First-principles data

Within DFT-LDA, Ge substituting for Sb in a sheet of Bi2Sb2Ga2Te9 (1 in 4) (remark: doubtful: it includes the strain energy of another functional's geometry) is found to have an energy of substitution of 0.75 eV. The N_Se defect (site 2 of 3) in monoclinic TiMo3S5Se3 (space group Cm, No. 8) (on 1 of 6 sublattice sites) was studied in PET-MAD-S 1.6 (machine-learned potential) (remark: doubtful: it includes the strain energy of another functional's geometry), where its energy of substitution equals 1.30 eV.